DFT results

ScYTe₃Se (space group P-1), temperature: 600, bands: hse06, carriers: electrons, doping: 19 | perturbation theory (r2SCAN) | electronic permittivity, as AMSET was given it 15.8